Calculated properties

crystal; case; method; local magnetic moment in the atomic spheres of the As at 13.18 fs [Bohr magnetons]; local magnetic moment in the atomic spheres of the As at 24.25 fs [Bohr magnetons]; local magnetic moment in the atomic spheres of the As at 39.73 fs [Bohr magnetons]; local magnetic moment in the atomic spheres of the As at 58.73 fs [Bohr magnetons]; local magnetic moment in the atomic spheres of the As at 81.86 fs [Bohr magnetons]; local magnetic moment in the atomic spheres of the As at 109.38 fs [Bohr magnetons]
bare GaAs(110); recoil ejection of As from the surface, kick along the outward normal to the As atom, which has 3 As-Ga bonds to the surface and is outermost, 1.35 nm² cell at 0 K, one trajectory after a recoil of 7.916 eV; r²SCAN molecular dynamics; 0.00; 0.00; 0.31; 0.44; 0.94; 1.06